formula & space group & case & functional & remark & result \\
\hline
tetragonal CrTaC2 & P4/mmm, #123 & - & HSE06 & doubtful: it includes the strain energy of another functional's geometry & formation energy -0.28 eV/atom \\
tetragonal Y2FeZnC & P4/mmm, #123 & Cu substitutional on Fe, 1 in 6 & PBEsol & - & ΔE_sub 0.92 eV \\